Simulation summary

transition-state theory on r²SCAN+rVV10 run on amorphous HfO2 film surface with an areal OH density of 6.7/nm², reaction O-[C2H6ClSi]* + HfCl4 → O-HfCl3* + [C2H6ClSi]Cl at a full inhibitor layer of dichlorodimethylsilane (bound by SiMe2Cl2 + H* → SiC2H6Cl* + HCl; 3.3 per nm²), 1.19 nm² cell, gas at 10 Pa (remark: not checked against measurements; from a constrained structure, not a true saddle; one patch of a glass that a learned potential made; with estimated vibrations) finished: log10 of the pre-exponential factor for the reaction from the adsorbed state in s⁻¹ at 250 °C = 13.1, decadic logarithm of the rate coefficient in s⁻¹ for reaction out of the adsorbed state at 250 °C = -9.8